Ge2In2O7 (space group Fd-3m), -0.5% (110) biaxial strain
functional: GGA-PBE
theoretical smallest direct gap: 1.184 eV
lab value: unstrained Ge2In2O7 (C2/m): band gap 4.43 eV

Ga3In5Se5Te3 (space group Cm), -3% strain along the [010] axis, no transverse cell relaxation
functional: PBE+D3(BJ)
theoretical smallest direct gap: 0.366 eV

GaAlPSb (space group R3m)
functional: HSE06@PBE
theoretical smallest direct gap: 0.909 eV

I6LiNa2Sb (space group P4/m), at the lattice parameters of LiAg2SbI6
functional: HSE
theoretical smallest direct gap: 0.474 eV

MoSTe3W (space group Pmc2_1)
functional: rev-vdW-DF2
theoretical smallest direct gap: 0.824 eV

In2SSe (space group P-6m2)
functional: HSE
theoretical smallest direct gap: 1.242 eV

Al3As4In (space group Amm2), at the lattice parameters of GaAl3As4
functional: DFT-LDA
theoretical smallest direct gap: 1.151 eV

Ba2O6PbZr (space group P4/mmm), at the lattice parameters of Ba2TiPbO6
functional: HSEsol
theoretical smallest direct gap: 2.502 eV